When CH₃CH₂CH₂CH adsorbed on the Si-terminated (101̄1) surface of hexagonal MoSi₂ is calculated with rev-vdW-DF2, the net Bader charge on the adsorbate is -1.17 e, the work function change on adsorption (one adsorbate per 1.07 nm²) is -0.43 eV and the highest harmonic wavenumber of the adsorbate is 3010 cm-1.
When MoCl₅ on β-Si₃N₄(0001) with surface coverages of 6.0 OH/nm² and 6.0 NH/nm² (adsorbed as the whole molecule, 0.67 per square nanometre) is calculated with r2SCAN+rVV10 (remark: the surface is metastable, as it has a lower form; a bond of the surface opens), the net Bader charge on the adsorbate is -0.29 e, the vacuum level shift on adsorption is 0.37 eV and the magnitude of the adsorbate's Hirshfeld spin moment is 1.01 μB.
We ran rev-vdW-DF2 on Ir(CH₃C(O)CHC(CH₂)O)* on Al/Ir-terminated IrAl(110) and found that its net Bader charge on the adsorbate is -2.30 e, its work function change on adsorption (one adsorbate per 1.02 nm²) is -0.80 eV and its highest harmonic wavenumber of the adsorbate is 3053 cm-1.
When N₂H₄ adsorbed on Ru(0001) precovered with 1 ML H in fcc hollows (adsorbed as the whole molecule, 0.99 per square nanometre) is calculated with r2SCAN+rVV10, the net Bader charge on the adsorbate is 0.20 e and the work function change on adsorption is -0.59 eV.
We ran r2SCAN+rVV10 on SiH(NMe2)3 adsorbed on Si(100)-(2×1), with one NH2 and one H on each dimer, and every NH2 on the same side of the row (adsorbed as the whole molecule, 0.85 per square nanometre) and found that its net Bader charge on the adsorbate is -0.02 e and its vacuum level shift on adsorption is 0.04 eV.
We ran r2SCAN+rVV10 on SO₂ on unpassivated, bare Co(0001) (adsorbed as the whole molecule, 1.19 per square nanometre) and found that its net Bader charge on the adsorbate is -0.93 e, its work function change on adsorption is -0.07 eV and its magnitude of the adsorbate's Hirshfeld spin moment is 0.08 μB.
When CH₄ on unpassivated, bare Ir(111) (adsorbed as the whole molecule, 0.98 per square nanometre) is calculated with r2SCAN+rVV10, the net Bader charge on the adsorbate is -0.01 e and the work function change on adsorption is -0.13 eV.
When SiH(NMe2)3 adsorbed on bare NiSi(010), in the setting Pnma, whose b is the shortest axis (adsorbed as the whole molecule, 0.89 per square nanometre) is calculated with r2SCAN+rVV10 (remark: the thin slab distorts; the surface is metastable, as it has a lower form; at best metastable, as a reacted form is lower in r2SCAN+rVV10), the net Bader charge on the adsorbate is -0.17 e and the work function change on adsorption is -1.46 eV.
When CH3CH2CH2CH2 adsorbed on Pt(111) is calculated with rev-vdW-DF2, the net Bader charge on the adsorbate is 0.09 e, the work function change on adsorption (one adsorbate per 1.29 nm²) is -0.60 eV and the highest harmonic wavenumber of the adsorbate is 3009 cm-1.
When AlCl₃ on 2×1-reconstructed Si₀.₅Ge₀.₅(100) with both atoms of each dimer capped by one Cl (adsorbed as the whole molecule, 0.82 per square nanometre) is calculated with r2SCAN+rVV10 (remark: one random arrangement of the alloy), the net Bader charge on the adsorbate is 0.00 e and the vacuum level shift on adsorption is 0.64 eV.
We ran r2SCAN+rVV10 on Sn(tBu)(NMe2)3 adsorbed on hydroxylated α-Al2O3(0001), with 15.3 bridging OH per nm² (adsorbed as the whole molecule, 0.73 per square nanometre) and found that its net Bader charge on the adsorbate is 0.05 e and its vacuum level shift on adsorption is -0.27 eV.
When tBuOH adsorbed on α-cristobalite SiO2(101) with 2.4 OSiMe3 and 2.4 OH per nm² (adsorbed as the whole molecule, 0.61 per square nanometre) is calculated with r2SCAN+rVV10 (remark: distant slab atoms move, so it may depend on the cell's size; one of several forms of this termination), the net Bader charge on the adsorbate is 0.02 e and the vacuum level shift on adsorption is -0.06 eV.
We ran r2SCAN+rVV10 on InCp adsorbed on hydroxylated bixbyite In2O3(111), with 3.4 bridging OH per nm² (adsorbed as the whole molecule, 0.56 per square nanometre) and found that its net Bader charge on the adsorbate is 0.06 e and its vacuum level shift on adsorption is -0.27 eV.
When SiH2Cl2 adsorbed on bare β-Mo2N(001) (coverage 0.69 per nm², intact) is calculated with r2SCAN+rVV10 (remark: the surface is metastable, as it has a lower form; at best metastable, as a reacted form is lower in r2SCAN+rVV10), the net Bader charge on the adsorbate is 0.08 e and the work function change on adsorption is -0.04 eV.
When adsorbed SiI₂N(C(CH₃)(NCH(CH₃)₂))(CH(CH₃)₂) on CoSi(100) (Co/Si termination) is calculated with rev-vdW-DF2 (remark: some starts fell apart, so it may be short-lived), the net Bader charge on the adsorbate is -0.27 e, the work function change on adsorption (one adsorbate per 1.56 nm²) is -0.69 eV and the highest harmonic wavenumber of the adsorbate is 3102 cm-1.
We ran rev-vdW-DF2 on cyclo[CH(SiCl)CHCHCHCH] adsorbed on Co/Si-terminated CoSi2(110) and found that its net Bader charge on the adsorbate is -1.06 e, its work function change on adsorption (one adsorbate per 1.21 nm²) is -0.42 eV and its highest harmonic wavenumber of the adsorbate is 3088 cm-1.